Relaxed structures from a DFT study of AlMe2(OiPr) adsorbed on bare Cu2O(111)

They can include metastable forms and reference structures, such as a clean host or a free molecule. Learned potentials proposed many of the starting structures, and made any amorphous part.

A slab (AlC5Cu64H13O33), relaxed in r2SCAN+rVV10 with the first 48 atoms held:
116
Lattice="11.9648 0 0 -5.9824 10.3618 0 0 0 33" pbc="T T F"
O 3.5 1.739 5
O 9.482 1.739 5
O 0.509 6.92 5
O 6.491 6.92 5
Cu -1.04 2.603 5.627
Cu 4.942 2.603 5.627
Cu -4.031 7.784 5.627
Cu 1.951 7.784 5.627
Cu 3.378 0.077 5.687
Cu 9.361 0.077 5.687
Cu 2.124 2.662 5.716
Cu 8.107 2.662 5.716
Cu 0.387 5.258 5.687
Cu 6.369 5.258 5.687
Cu -0.867 7.843 5.716
Cu 5.116 7.843 5.716
O 0.505 3.472 6.111
O 6.487 3.472 6.111
O -2.486 8.653 6.111
O 3.496 8.653 6.111
Cu -2.011 4.684 6.224
Cu 3.971 4.684 6.224
Cu -5.002 9.865 6.224
Cu 0.98 9.865 6.224
O -0.15 0.395 7.472
O 5.833 0.395 7.472
O -3.141 5.576 7.472
O 2.841 5.576 7.472
Cu 0.05 3.676 7.914
Cu 6.032 3.676 7.914
Cu -2.941 8.857 7.914
Cu 3.041 8.857 7.914
Cu 1.334 1.229 8.211
Cu 4.325 1.218 8.158
Cu 7.316 1.229 8.211
Cu 10.307 1.218 8.158
Cu -1.658 6.41 8.211
Cu 1.334 6.399 8.158
Cu 4.325 6.41 8.211
Cu 7.316 6.399 8.158
Cu 2.772 3.872 8.253
Cu 8.754 3.872 8.253
Cu -0.219 9.053 8.253
Cu 5.763 9.053 8.253
O 2.842 2.11 8.836
O 8.824 2.11 8.836
O -0.149 7.291 8.836
O 5.833 7.291 8.836
O -0.3 3.649 9.738
O 5.763 3.885 9.745
O -3.217 9.103 9.738
O 2.804 8.942 9.755
Cu -1.713 4.703 10.312
Cu 4.187 4.692 10.314
Cu 1.307 9.909 10.276
Cu 5.813 2.17 10.446
Cu 1.184 4.517 10.437
Cu 7.273 4.773 10.359
Cu 2.731 7.203 10.399
Cu -3.178 7.375 10.406
Cu -1.706 9.97 10.377
Cu -0.258 1.954 10.51
Cu 4.294 9.737 10.538
Cu -4.723 9.871 10.512
Cu 8.757 1.813 10.655
Cu 2.893 2.183 10.663
Cu -0.203 7.029 10.657
Cu 5.871 7.208 10.665
O 5.805 0.423 11.03
O 2.64 5.472 11.047
O -3.179 5.636 11.008
O 11.716 0.264 11.303
Cu 8.92 4.407 12.445
O 8.651 1.402 12.469
O 2.983 2.253 12.499
O -0.288 6.715 12.485
O 6.005 7.114 12.501
Cu 0.176 9.6 12.46
Cu 3.035 0.409 12.65
Cu -4.423 8.139 12.6
Cu 3.649 5.35 12.653
Cu 1.238 2.785 12.796
Cu -1.606 7.935 12.831
Cu 10.143 2.388 12.922
Cu 7.352 2.616 12.942
Cu -0.484 4.917 12.853
Cu 4.317 7.722 12.918
Cu 2.627 9.972 12.91
Cu 4.562 3.072 12.952
Cu 6.061 5.338 12.988
Cu 1.272 7.55 12.998
Cu 0.328 0.113 13.065
O -2.963 9.044 13.361
O -0.365 3.248 13.509
O 2.769 8.316 13.623
O 6.103 3.675 13.671
O -5.029 10.159 14.805
H 10.338 0.607 14.968
Al -3.479 9.223 15.126
H 7.114 7.029 15.344
H 3.985 0.949 15.518
H -3.135 6.696 15.539
H 4.516 9.283 15.503
H 0.175 2.305 15.55
C -3.923 7.421 15.78
C 4.72 10.32 15.776
C 0.215 0.199 15.99
H -1.153 9.849 16.011
C -2.133 10.342 16.013
C 0.534 1.638 16.337
H 1.609 1.777 16.455
H 10.134 0.201 16.676
H -5.421 9.901 16.8
H -4.049 7.378 16.867
H 3.617 0.194 17.061
H 0.046 1.916 17.275

A slab (AlC5Cu64H13O33), relaxed in r2SCAN+rVV10 with the first 48 atoms held:
116
Lattice="11.9648 0 0 -5.9824 10.3618 0 0 0 33" pbc="T T F"
O 3.5 1.739 5
O 9.482 1.739 5
O 0.509 6.92 5
O 6.491 6.92 5
Cu -1.04 2.603 5.627
Cu 4.942 2.603 5.627
Cu -4.031 7.784 5.627
Cu 1.951 7.784 5.627
Cu 3.378 0.077 5.687
Cu 9.361 0.077 5.687
Cu 2.124 2.662 5.716
Cu 8.107 2.662 5.716
Cu 0.387 5.258 5.687
Cu 6.369 5.258 5.687
Cu -0.867 7.843 5.716
Cu 5.116 7.843 5.716
O 0.505 3.472 6.111
O 6.487 3.472 6.111
O -2.486 8.653 6.111
O 3.496 8.653 6.111
Cu -2.011 4.684 6.224
Cu 3.971 4.684 6.224
Cu -5.002 9.865 6.224
Cu 0.98 9.865 6.224
O -0.15 0.395 7.472
O 5.833 0.395 7.472
O -3.141 5.576 7.472
O 2.841 5.576 7.472
Cu 0.05 3.676 7.914
Cu 6.032 3.676 7.914
Cu -2.941 8.857 7.914
Cu 3.041 8.857 7.914
Cu 1.334 1.229 8.211
Cu 4.325 1.218 8.158
Cu 7.316 1.229 8.211
Cu 10.307 1.218 8.158
Cu -1.658 6.41 8.211
Cu 1.334 6.399 8.158
Cu 4.325 6.41 8.211
Cu 7.316 6.399 8.158
Cu 2.772 3.872 8.253
Cu 8.754 3.872 8.253
Cu -0.219 9.053 8.253
Cu 5.763 9.053 8.253
O 2.842 2.11 8.836
O 8.824 2.11 8.836
O -0.149 7.291 8.836
O 5.833 7.291 8.836
O 5.773 3.933 9.743
O 2.79 9.119 9.743
O -0.265 3.647 9.753
O -3.252 8.872 9.752
Cu 1.209 4.637 10.303
Cu 4.236 4.78 10.35
Cu -1.768 9.838 10.318
Cu 1.272 10.004 10.339
Cu 5.736 2.207 10.399
Cu -3.166 7.134 10.431
Cu 2.759 7.382 10.398
Cu -1.704 4.525 10.543
Cu 7.311 4.676 10.486
Cu -4.72 9.743 10.509
Cu -0.206 1.96 10.559
Cu -0.109 7.023 10.648
Cu 5.586 7.19 10.639
Cu 4.297 9.863 10.557
Cu 2.827 1.913 10.654
Cu 8.732 2.088 10.665
O 5.676 0.449 10.93
O 2.673 5.614 10.922
O 11.798 0.259 11.335
O -3.142 5.461 11.255
Cu 7.279 7.843 12.361
O 2.902 1.619 12.473
O 8.586 2.087 12.499
Cu 2.691 4.54 12.484
O -0.008 6.747 12.473
O 5.508 7.111 12.466
Cu -0.163 9.783 12.501
Cu -2.947 10.173 12.721
Cu 8.44 0.273 12.823
Cu 10.272 2.781 12.806
Cu 5.413 5.304 12.834
Cu -1.518 7.717 12.832
Cu 4.006 8.129 12.768
Cu 1.366 2.521 12.943
Cu 7.048 3.003 12.903
Cu 0.073 4.951 12.888
Cu 4.252 2.738 12.979
Cu 8.089 5.389 13.013
Cu 1.297 7.937 12.951
Cu -5.752 10.05 13.064
O -3.122 8.443 13.348
O 2.611 8.99 13.543
O -0.13 3.294 13.56
O 5.577 3.71 13.671
H 7.058 6.053 14.456
H -3.053 5.945 14.661
H 10.337 0.376 14.833
O -5.279 9.347 14.77
Al -3.778 8.331 15.04
C 7.945 6.33 15.077
H -0.272 1.388 15.393
H 4.264 8.291 15.421
C 11.043 0.551 15.656
C 5.853 9.654 15.925
H 7.803 5.766 16.002
C 4.966 8.465 16.241
H -1.616 8.727 16.348
H -2.541 10.221 16.266
H 5.556 7.559 16.397
C -2.63 9.137 16.398
H 10.458 0.83 16.534
H -5.421 9.837 16.759
H 4.388 8.655 17.148
H -2.982 8.968 17.42

A slab (AlC5Cu64H13O33), relaxed in r2SCAN+rVV10 with the first 48 atoms held:
116
Lattice="11.9648 0 0 -5.9824 10.3618 0 0 0 33" pbc="T T F"
O 3.5 1.739 5
O 9.482 1.739 5
O 0.509 6.92 5
O 6.491 6.92 5
Cu -1.04 2.603 5.627
Cu 4.942 2.603 5.627
Cu -4.031 7.784 5.627
Cu 1.951 7.784 5.627
Cu 3.378 0.077 5.687
Cu 9.361 0.077 5.687
Cu 2.124 2.662 5.716
Cu 8.107 2.662 5.716
Cu 0.387 5.258 5.687
Cu 6.369 5.258 5.687
Cu -0.867 7.843 5.716
Cu 5.116 7.843 5.716
O 0.505 3.472 6.111
O 6.487 3.472 6.111
O -2.486 8.653 6.111
O 3.496 8.653 6.111
Cu -2.011 4.684 6.224
Cu 3.971 4.684 6.224
Cu -5.002 9.865 6.224
Cu 0.98 9.865 6.224
O -0.15 0.395 7.472
O 5.833 0.395 7.472
O -3.141 5.576 7.472
O 2.841 5.576 7.472
Cu 0.05 3.676 7.914
Cu 6.032 3.676 7.914
Cu -2.941 8.857 7.914
Cu 3.041 8.857 7.914
Cu 1.334 1.229 8.211
Cu 4.325 1.218 8.158
Cu 7.316 1.229 8.211
Cu 10.307 1.218 8.158
Cu -1.658 6.41 8.211
Cu 1.334 6.399 8.158
Cu 4.325 6.41 8.211
Cu 7.316 6.399 8.158
Cu 2.772 3.872 8.253
Cu 8.754 3.872 8.253
Cu -0.219 9.053 8.253
Cu 5.763 9.053 8.253
O 2.842 2.11 8.836
O 8.824 2.11 8.836
O -0.149 7.291 8.836
O 5.833 7.291 8.836
O 5.623 3.856 9.726
O -3.177 8.94 9.748
O 2.606 9.192 9.706
O -0.169 3.793 9.758
Cu 7.216 4.657 10.261
Cu 1.296 4.799 10.314
Cu 4.212 9.903 10.309
Cu -0.142 2.042 10.358
Cu -1.675 4.622 10.435
Cu 4.19 4.828 10.395
Cu -3.137 7.197 10.379
Cu -4.666 9.794 10.433
Cu 5.607 2.18 10.523
Cu 2.628 7.499 10.456
Cu -1.756 9.87 10.5
Cu 1.117 10.012 10.467
Cu 8.585 2.308 10.649
Cu 2.721 1.968 10.662
Cu -0.249 7.137 10.658
Cu 5.583 7.412 10.659
O 11.757 0.297 10.992
O 8.75 5.451 10.994
O 2.732 5.764 11.057
O 5.623 0.476 11.253
Cu 7.584 5.859 12.426
Cu 10.737 0.846 12.469
O 2.611 1.847 12.502
O 8.295 2.626 12.459
O -0.252 6.992 12.494
O 5.264 7.647 12.478
Cu 2.242 4.817 12.627
Cu 1.118 8.236 12.637
Cu 2.694 0.023 12.767
Cu -1.855 7.874 12.768
Cu 6.995 8.162 12.84
Cu 3.821 8.722 12.822
Cu 8.334 0.836 12.865
Cu 3.946 3.068 12.883
Cu 6.721 3.5 12.875
Cu -0.212 5.206 12.922
Cu 1.061 2.725 12.977
Cu 10.007 3.08 12.951
Cu 5.237 5.863 12.958
Cu 5.595 0.152 13.078
O -3.347 8.685 13.379
O 2.272 9.46 13.487
O 5.194 4.173 13.57
O -0.38 3.562 13.655
O 0.034 10.207 14.872
H 3.71 1.298 14.953
Al 1.698 9.526 15.242
H 0.901 7.055 15.292
H 5.098 2.248 15.533
H -2.417 9.174 15.458
C 4.419 1.43 15.78
H 8.56 1.538 15.79
H 2.589 7.172 15.777
C 1.612 7.663 15.864
C 5.17 0.139 16.014
H 9.823 0.344 16.047
C 8.749 0.526 16.168
C -1.73 9.328 16.294
H -1.155 8.413 16.443
H 3.845 1.708 16.666
H 5.853 0.283 16.864
H 1.32 7.577 16.916
H 8.564 0.558 17.247
H -2.316 9.516 17.196

A slab (AlC5Cu64H13O33), relaxed in r2SCAN+rVV10 with the first 48 atoms held:
116
Lattice="11.9648 0 0 -5.9824 10.3618 0 0 0 33" pbc="T T F"
O 3.5 1.739 5
O 9.482 1.739 5
O 0.509 6.92 5
O 6.491 6.92 5
Cu -1.04 2.603 5.627
Cu 4.942 2.603 5.627
Cu -4.031 7.784 5.627
Cu 1.951 7.784 5.627
Cu 3.378 0.077 5.687
Cu 9.361 0.077 5.687
Cu 2.124 2.662 5.716
Cu 8.107 2.662 5.716
Cu 0.387 5.258 5.687
Cu 6.369 5.258 5.687
Cu -0.867 7.843 5.716
Cu 5.116 7.843 5.716
O 0.505 3.472 6.111
O 6.487 3.472 6.111
O -2.486 8.653 6.111
O 3.496 8.653 6.111
Cu -2.011 4.684 6.224
Cu 3.971 4.684 6.224
Cu -5.002 9.865 6.224
Cu 0.98 9.865 6.224
O -0.15 0.395 7.472
O 5.833 0.395 7.472
O -3.141 5.576 7.472
O 2.841 5.576 7.472
Cu 0.05 3.676 7.914
Cu 6.032 3.676 7.914
Cu -2.941 8.857 7.914
Cu 3.041 8.857 7.914
Cu 1.334 1.229 8.211
Cu 4.325 1.218 8.158
Cu 7.316 1.229 8.211
Cu 10.307 1.218 8.158
Cu -1.658 6.41 8.211
Cu 1.334 6.399 8.158
Cu 4.325 6.41 8.211
Cu 7.316 6.399 8.158
Cu 2.772 3.872 8.253
Cu 8.754 3.872 8.253
Cu -0.219 9.053 8.253
Cu 5.763 9.053 8.253
O 2.842 2.11 8.836
O 8.824 2.11 8.836
O -0.149 7.291 8.836
O 5.833 7.291 8.836
O 5.816 4.001 9.735
O 2.637 8.887 9.733
O -0.208 3.808 9.757
O -3.183 8.969 9.763
Cu -4.73 9.827 10.333
Cu 1.233 9.946 10.325
Cu -0.269 2.056 10.37
Cu 5.812 2.27 10.396
Cu 7.364 4.774 10.444
Cu 4.142 9.748 10.395
Cu -1.714 9.931 10.369
Cu 1.28 4.625 10.53
Cu -1.669 4.654 10.538
Cu 4.277 4.751 10.48
Cu 2.702 7.193 10.503
Cu -3.131 7.268 10.519
Cu 5.801 7.476 10.646
Cu 8.851 1.947 10.655
Cu 2.892 2.105 10.66
Cu -0.211 7.074 10.657
O 11.644 0.285 10.925
O 5.737 0.53 10.98
O 2.756 5.494 11.27
O -3.119 5.562 11.269
Cu 5.867 5.67 12.381
O 8.851 1.772 12.482
O 3.034 2.094 12.494
O -0.299 6.866 12.491
O 5.8 7.572 12.476
Cu -0.011 9.849 12.538
Cu 0.557 0.503 12.589
Cu 7.426 2.899 12.691
Cu 4.559 3.08 12.666
Cu 4.098 8.206 12.785
Cu -4.564 8.415 12.847
Cu 8.532 0.004 12.887
Cu 2.992 0.314 12.945
Cu 10.469 2.563 12.9
Cu -0.178 5.076 12.888
Cu -1.679 8.032 12.877
Cu 1.398 2.761 12.984
Cu 1.175 7.823 13.004
Cu 3.303 5.631 13.066
Cu 8.37 5.633 13.066
O 6.046 3.975 13.275
O -0.114 3.443 13.647
O 2.581 8.723 13.634
O -3.017 9.005 13.589
H 4.396 6.412 14.448
H 3.635 4.712 14.657
O 7.634 5.514 14.813
Al 6.119 4.517 15.003
H -1.852 6.622 14.998
C 4.34 5.487 15.067
H -1.827 4.904 15.464
H -3.837 8.073 15.605
C -2.14 5.903 15.776
H 3.871 5.806 16
C 8.331 5.967 16.005
H 5.621 2.29 16.151
H 7.352 2.596 16.187
C 6.373 3.074 16.294
C -4.117 7.354 16.378
H 6.762 7.368 16.497
H -1.6 6.169 16.687
H 8.068 5.257 16.801
H 6.286 3.396 17.336
H -3.668 7.67 17.323

A slab (AlC5Cu64H13O33), relaxed in r2SCAN+rVV10 with the first 48 atoms held:
116
Lattice="11.9648 0 0 -5.9824 10.3618 0 0 0 33" pbc="T T F"
O 3.5 1.739 5
O 9.482 1.739 5
O 0.509 6.92 5
O 6.491 6.92 5
Cu -1.04 2.603 5.627
Cu 4.942 2.603 5.627
Cu -4.031 7.784 5.627
Cu 1.951 7.784 5.627
Cu 3.378 0.077 5.687
Cu 9.361 0.077 5.687
Cu 2.124 2.662 5.716
Cu 8.107 2.662 5.716
Cu 0.387 5.258 5.687
Cu 6.369 5.258 5.687
Cu -0.867 7.843 5.716
Cu 5.116 7.843 5.716
O 0.505 3.472 6.111
O 6.487 3.472 6.111
O -2.486 8.653 6.111
O 3.496 8.653 6.111
Cu -2.011 4.684 6.224
Cu 3.971 4.684 6.224
Cu -5.002 9.865 6.224
Cu 0.98 9.865 6.224
O -0.15 0.395 7.472
O 5.833 0.395 7.472
O -3.141 5.576 7.472
O 2.841 5.576 7.472
Cu 0.05 3.676 7.914
Cu 6.032 3.676 7.914
Cu -2.941 8.857 7.914
Cu 3.041 8.857 7.914
Cu 1.334 1.229 8.211
Cu 4.325 1.218 8.158
Cu 7.316 1.229 8.211
Cu 10.307 1.218 8.158
Cu -1.658 6.41 8.211
Cu 1.334 6.399 8.158
Cu 4.325 6.41 8.211
Cu 7.316 6.399 8.158
Cu 2.772 3.872 8.253
Cu 8.754 3.872 8.253
Cu -0.219 9.053 8.253
Cu 5.763 9.053 8.253
O 2.842 2.11 8.836
O 8.824 2.11 8.836
O -0.149 7.291 8.836
O 5.833 7.291 8.836
O -0.299 3.651 9.738
O 5.764 3.886 9.745
O -3.217 9.105 9.738
O 2.804 8.944 9.755
Cu -1.713 4.705 10.313
Cu 4.188 4.693 10.314
Cu 1.306 9.908 10.278
Cu 5.813 2.171 10.446
Cu 1.185 4.519 10.437
Cu 7.274 4.773 10.359
Cu 2.732 7.205 10.399
Cu -3.178 7.377 10.405
Cu -1.705 9.971 10.377
Cu -0.258 1.956 10.51
Cu 4.293 9.738 10.538
Cu -4.723 9.873 10.512
Cu 8.759 1.814 10.655
Cu 2.894 2.185 10.663
Cu -0.202 7.031 10.657
Cu 5.871 7.21 10.666
O 5.806 0.424 11.031
O 2.641 5.474 11.047
O -3.179 5.638 11.007
O 11.717 0.266 11.303
Cu 8.923 4.414 12.448
O 8.655 1.407 12.469
O 2.986 2.257 12.499
O -0.285 6.721 12.486
O 6.006 7.118 12.502
Cu 0.177 9.61 12.468
Cu -4.422 8.143 12.598
Cu 3.038 0.413 12.652
Cu 3.651 5.355 12.652
Cu 1.24 2.789 12.795
Cu -1.603 7.941 12.831
Cu 10.146 2.394 12.922
Cu 7.356 2.621 12.941
Cu -0.48 4.924 12.852
Cu 4.317 7.727 12.918
Cu 2.63 9.977 12.911
Cu 4.565 3.076 12.951
Cu 6.062 5.343 12.988
Cu 1.275 7.557 12.999
Cu 0.334 0.119 13.063
O -2.961 9.048 13.362
O -0.362 3.254 13.508
O 2.771 8.322 13.627
O 6.105 3.679 13.67
O -5.023 10.169 14.803
H 10.336 0.612 14.974
Al -3.481 9.22 15.126
H 7.113 7.021 15.308
H -3.139 6.694 15.543
H 4.529 9.285 15.498
H 3.989 0.938 15.557
H 0.181 2.314 15.554
C -3.936 7.415 15.766
C 4.726 10.322 15.776
C 0.22 0.205 15.989
H -1.152 9.824 16.013
C -2.131 10.32 16.03
C 0.539 1.644 16.34
H 1.615 1.781 16.458
H 10.142 0.192 16.68
H -4.088 7.369 16.85
H -5.415 9.908 16.798
H 3.626 0.149 17.085
H 0.052 1.919 17.278

A slab (AlC5Cu64H13O33), relaxed in r2SCAN+rVV10 with the first 48 atoms held:
116
Lattice="11.9648 0 0 -5.9824 10.3618 0 0 0 33" pbc="T T F"
O 3.5 1.739 5
O 9.482 1.739 5
O 0.509 6.92 5
O 6.491 6.92 5
Cu -1.04 2.603 5.627
Cu 4.942 2.603 5.627
Cu -4.031 7.784 5.627
Cu 1.951 7.784 5.627
Cu 3.378 0.077 5.687
Cu 9.361 0.077 5.687
Cu 2.124 2.662 5.716
Cu 8.107 2.662 5.716
Cu 0.387 5.258 5.687
Cu 6.369 5.258 5.687
Cu -0.867 7.843 5.716
Cu 5.116 7.843 5.716
O 0.505 3.472 6.111
O 6.487 3.472 6.111
O -2.486 8.653 6.111
O 3.496 8.653 6.111
Cu -2.011 4.684 6.224
Cu 3.971 4.684 6.224
Cu -5.002 9.865 6.224
Cu 0.98 9.865 6.224
O -0.15 0.395 7.472
O 5.833 0.395 7.472
O -3.141 5.576 7.472
O 2.841 5.576 7.472
Cu 0.05 3.676 7.914
Cu 6.032 3.676 7.914
Cu -2.941 8.857 7.914
Cu 3.041 8.857 7.914
Cu 1.334 1.229 8.211
Cu 4.325 1.218 8.158
Cu 7.316 1.229 8.211
Cu 10.307 1.218 8.158
Cu -1.658 6.41 8.211
Cu 1.334 6.399 8.158
Cu 4.325 6.41 8.211
Cu 7.316 6.399 8.158
Cu 2.772 3.872 8.253
Cu 8.754 3.872 8.253
Cu -0.219 9.053 8.253
Cu 5.763 9.053 8.253
O 2.842 2.11 8.836
O 8.824 2.11 8.836
O -0.149 7.291 8.836
O 5.833 7.291 8.836
O -0.357 3.717 9.728
O 5.826 4.016 9.737
O -3.179 8.965 9.763
O 2.804 9.002 9.763
Cu 4.219 4.723 10.34
Cu 1.299 9.939 10.322
Cu -0.232 1.991 10.42
Cu 5.823 2.286 10.41
Cu 1.15 4.584 10.374
Cu 2.722 7.252 10.369
Cu -1.706 9.935 10.358
Cu -1.771 4.664 10.503
Cu 7.323 4.799 10.527
Cu -4.641 9.842 10.506
Cu 4.317 9.826 10.469
Cu 8.601 1.964 10.638
Cu -3.136 7.292 10.595
Cu 2.982 2.111 10.657
Cu -0.162 7.179 10.66
Cu 5.931 7.418 10.662
O 5.779 0.514 10.921
O 2.634 5.497 10.963
O -0.171 0.305 11.208
O -3.162 5.587 11.351
Cu 10.217 2.731 12.372
O 8.53 1.85 12.467
O 3.128 2.18 12.486
O -0.094 7.025 12.492
O 6.006 7.61 12.498
Cu 3.562 5.85 12.569
Cu 0.033 9.944 12.553
Cu 1.445 2.855 12.695
Cu -0.15 5.207 12.655
Cu 7.178 3.067 12.772
Cu 8.548 0.046 12.862
Cu 3.23 0.377 12.885
Cu 4.503 3.349 12.86
Cu 5.929 5.834 12.947
Cu -4.351 8.413 12.879
Cu 11.293 0.385 13.023
Cu 1.413 7.941 12.995
Cu -1.507 8.106 12.952
Cu 4.333 8.201 12.979
Cu -2.8 4.966 13.08
O -0.197 3.456 13.252
O 5.957 4.157 13.559
O -2.85 9.092 13.607
O 2.807 8.816 13.703
H 10.203 0.988 14.435
H 0.106 0.982 14.63
O -2.268 4.294 14.792
C 11.081 1.31 15.048
Al -0.728 3.324 14.981
H 7.627 6.028 14.985
H 7.17 3.605 15.547
H -2.82 6.796 15.506
C 8.38 6.067 15.782
H 10.98 0.743 15.976
C 8.975 4.692 15.989
H 1.505 3.801 16.125
H 0.513 5.253 16.142
C 7.934 3.643 16.328
C 0.481 4.165 16.262
H 8.392 2.656 16.424
H 7.881 6.414 16.689
H -2.243 4.747 16.793
H 7.446 3.885 17.275
H 0.222 3.967 17.307

A slab (AlC5Cu64H13O33), relaxed in r2SCAN+rVV10 with the first 48 atoms held:
116
Lattice="11.9648 0 0 -5.9824 10.3618 0 0 0 33" pbc="T T F"
O 3.5 1.739 5
O 9.482 1.739 5
O 0.509 6.92 5
O 6.491 6.92 5
Cu -1.04 2.603 5.627
Cu 4.942 2.603 5.627
Cu -4.031 7.784 5.627
Cu 1.951 7.784 5.627
Cu 3.378 0.077 5.687
Cu 9.361 0.077 5.687
Cu 2.124 2.662 5.716
Cu 8.107 2.662 5.716
Cu 0.387 5.258 5.687
Cu 6.369 5.258 5.687
Cu -0.867 7.843 5.716
Cu 5.116 7.843 5.716
O 0.505 3.472 6.111
O 6.487 3.472 6.111
O -2.486 8.653 6.111
O 3.496 8.653 6.111
Cu -2.011 4.684 6.224
Cu 3.971 4.684 6.224
Cu -5.002 9.865 6.224
Cu 0.98 9.865 6.224
O -0.15 0.395 7.472
O 5.833 0.395 7.472
O -3.141 5.576 7.472
O 2.841 5.576 7.472
Cu 0.05 3.676 7.914
Cu 6.032 3.676 7.914
Cu -2.941 8.857 7.914
Cu 3.041 8.857 7.914
Cu 1.334 1.229 8.211
Cu 4.325 1.218 8.158
Cu 7.316 1.229 8.211
Cu 10.307 1.218 8.158
Cu -1.658 6.41 8.211
Cu 1.334 6.399 8.158
Cu 4.325 6.41 8.211
Cu 7.316 6.399 8.158
Cu 2.772 3.872 8.253
Cu 8.754 3.872 8.253
Cu -0.219 9.053 8.253
Cu 5.763 9.053 8.253
O 2.842 2.11 8.836
O 8.824 2.11 8.836
O -0.149 7.291 8.836
O 5.833 7.291 8.836
O -0.321 3.629 9.743
O 5.764 3.938 9.74
O -3.186 9.128 9.732
O 2.781 8.917 9.755
Cu -1.724 4.681 10.339
Cu 4.173 4.692 10.331
Cu 1.306 9.906 10.29
Cu 5.814 2.222 10.433
Cu 7.276 4.82 10.354
Cu 2.696 7.18 10.406
Cu -3.155 7.412 10.429
Cu -1.684 10.012 10.373
Cu -0.267 1.925 10.491
Cu 1.161 4.487 10.454
Cu 4.265 9.727 10.525
Cu -4.699 9.871 10.502
Cu 8.698 1.836 10.648
Cu 2.939 2.155 10.663
Cu -0.208 7.04 10.659
Cu 5.93 7.309 10.668
O 5.833 0.478 11.009
O -3.161 5.662 11.002
O 2.613 5.445 11.056
O 11.715 0.229 11.261
O 8.523 1.51 12.468
O 3.031 2.263 12.498
Cu 8.84 4.533 12.505
O -0.282 6.721 12.488
O 6.051 7.327 12.51
Cu 0.089 9.65 12.463
Cu 1.269 2.826 12.633
Cu 3.666 5.528 12.632
Cu 3.077 0.435 12.774
Cu -0.497 4.937 12.842
Cu -1.595 7.961 12.838
Cu -4.368 8.302 12.769
Cu 10.052 2.443 12.876
Cu 4.555 3.201 12.922
Cu 4.327 7.878 12.886
Cu 2.568 10.073 12.892
Cu 7.274 2.766 12.952
Cu 6.069 5.547 12.986
Cu 1.268 7.605 12.968
Cu 0.039 0.385 13.085
O -2.865 9.098 13.379
O -0.359 3.225 13.497
O 2.752 8.413 13.581
O 6.061 3.88 13.659
O 0.1 0.907 14.878
H 5.928 8.548 14.959
Al -0.12 2.691 15.249
H 2.426 3.198 15.282
H 4.428 9.302 15.548
H -3.788 9.624 15.452
H 9.345 2.307 15.811
H 1.506 4.616 15.775
C 5.474 9.104 15.789
C 1.553 3.524 15.86
C 0.259 0.024 16.019
H -2.182 3.988 16.079
C 10.142 2.959 16.189
C -4.251 10.15 16.291
H 2.254 0.734 16.438
H 5.514 8.467 16.674
H -0.192 0.553 16.872
H 1.778 3.309 16.911
H -4.128 9.545 17.191
H 10.211 2.773 17.266

A slab (AlC5Cu64H13O33), relaxed in r2SCAN+rVV10 with the first 48 atoms held:
116
Lattice="11.9648 0 0 -5.9824 10.3618 0 0 0 33" pbc="T T F"
O 3.5 1.739 5
O 9.482 1.739 5
O 0.509 6.92 5
O 6.491 6.92 5
Cu -1.04 2.603 5.627
Cu 4.942 2.603 5.627
Cu -4.031 7.784 5.627
Cu 1.951 7.784 5.627
Cu 3.378 0.077 5.687
Cu 9.361 0.077 5.687
Cu 2.124 2.662 5.716
Cu 8.107 2.662 5.716
Cu 0.387 5.258 5.687
Cu 6.369 5.258 5.687
Cu -0.867 7.843 5.716
Cu 5.116 7.843 5.716
O 0.505 3.472 6.111
O 6.487 3.472 6.111
O -2.486 8.653 6.111
O 3.496 8.653 6.111
Cu -2.011 4.684 6.224
Cu 3.971 4.684 6.224
Cu -5.002 9.865 6.224
Cu 0.98 9.865 6.224
O -0.15 0.395 7.472
O 5.833 0.395 7.472
O -3.141 5.576 7.472
O 2.841 5.576 7.472
Cu 0.05 3.676 7.914
Cu 6.032 3.676 7.914
Cu -2.941 8.857 7.914
Cu 3.041 8.857 7.914
Cu 1.334 1.229 8.211
Cu 4.325 1.218 8.158
Cu 7.316 1.229 8.211
Cu 10.307 1.218 8.158
Cu -1.658 6.41 8.211
Cu 1.334 6.399 8.158
Cu 4.325 6.41 8.211
Cu 7.316 6.399 8.158
Cu 2.772 3.872 8.253
Cu 8.754 3.872 8.253
Cu -0.219 9.053 8.253
Cu 5.763 9.053 8.253
O 2.842 2.11 8.836
O 8.824 2.11 8.836
O -0.149 7.291 8.836
O 5.833 7.291 8.836
O -0.352 3.716 9.73
O 5.802 4.016 9.732
O -3.162 8.982 9.761
O 2.798 8.996 9.761
Cu 4.197 4.718 10.34
Cu 1.302 9.943 10.324
Cu -0.234 1.989 10.421
Cu 5.809 2.289 10.411
Cu 1.15 4.577 10.391
Cu 2.717 7.249 10.379
Cu -1.692 9.947 10.364
Cu -1.764 4.668 10.494
Cu 7.305 4.805 10.5
Cu -4.625 9.846 10.506
Cu 4.31 9.814 10.473
Cu 8.59 1.981 10.638
Cu -3.135 7.301 10.563
Cu 2.964 2.108 10.659
Cu -0.147 7.165 10.661
Cu 5.948 7.409 10.665
O 5.789 0.523 10.934
O 2.625 5.497 10.988
O -0.168 0.29 11.188
O -3.17 5.594 11.305
Cu 10.184 2.806 12.358
O 8.493 1.913 12.467
O 3.097 2.168 12.489
O -0.064 7.003 12.496
O 6.053 7.593 12.502
Cu 3.608 5.864 12.557
Cu 0.054 9.951 12.564
Cu 1.401 2.818 12.704
Cu -0.174 5.192 12.697
Cu 7.105 3.086 12.77
Cu 8.563 0.111 12.865
Cu 3.227 0.367 12.886
Cu 4.461 3.349 12.875
Cu 4.368 8.206 12.928
Cu -4.292 8.363 12.893
Cu 11.458 0.638 12.972
Cu 5.963 5.83 12.995
Cu 1.442 7.952 12.966
Cu -1.467 8.092 12.965
Cu 8.967 5.02 13.09
O -0.225 3.453 13.299
O 5.901 4.155 13.606
O 2.843 8.852 13.636
O -2.806 9.081 13.616
H 8.805 3.672 14.46
O 11.068 1.262 14.715
H -2.037 5.155 14.69
Al -0.684 3.053 15.011
C -2.379 4.161 15.089
H 4.313 9.81 15.276
H -5.159 9.715 15.368
C 10.865 0.257 15.747
H 1.667 2.956 16.033
H 9.074 4.407 16.022
H 0.982 4.564 16.219
C -5.739 10.098 16.214
C 0.744 3.495 16.27
H 9.076 1.223 16.472
H 0.822 0.529 16.693
C 10.026 0.85 16.861
H 6.091 9.283 16.928
H 0.509 3.279 17.316
H 10.554 1.668 17.361
H 9.809 0.09 17.613
